DFT results

[r²SCAN] Al7 As7 In1 P1 in Cm, monoclinic, P = 4 GPa (remark: doubtful): electron effective mass = 0.32 m₀
[HSE] As1 Ge1 La4 Te2 in P2/m, monoclinic, (010) in-plane biaxial strain of -0.5%: DOS near E_F (about ±0.2 eV) = 0.278 states/eV per atom, strain energy = 0.586 meV/atom, mean in-plane stress (negative in compression) = -0.608 GPa
[PET-MAD-S 1.6 (machine-learned potential)] Cd1 Pt2 Sc1 in P4/mmm, tetragonal: cell volume per atom = 17.2 Å3/atom
[LDA] Hf1 Te1 in P4/nmm, tetragonal, (001) in-plane biaxial strain of +1.2%: cell volume per atom = 22.9 Å3/atom
[GW (G0W0 from r2SCAN)] PF3 in Ama2, at 2 GPa: calculated minimum direct band gap = 10.19 eV
[r²SCAN] Hf1 O9 Sc2 Sr3 in P3̄m1, trigonal: cell volume per atom = 13.9 Å3/atom
[r²SCAN] CsNaCd2Sb2 in P-3m1: formation energy from the elements = -0.48 eV per atom
[HSE06+D3(BJ)] C₂₂H₂₄O₄ in P1̄, triclinic (remark: doubtful: the cell isn't fully relaxed): cell volume per atom = 9.3 Å3/atom